Calculated properties

Mo((CH3)3CN) adsorbed on Mo(110) precovered with 10.7 O per nm², A = 1.12 nm² by rev-vdW-DF2 (remark: the layer rearranges into a higher form than its reference, and a lower one may exist; the layer has a lower arrangement that the search missed) → nearest-neighbor distance from adsorbate Mo to surface Mo 2.32 Å, shortest interfacial N–Mo bond, adsorbate N to surface Mo 2.16 Å, longest C–C bond in the adsorbed species 1.54 Å, internal Mo-N bond length of the adsorbate 1.98 Å, internal C-N bond length of the adsorbate 1.51 Å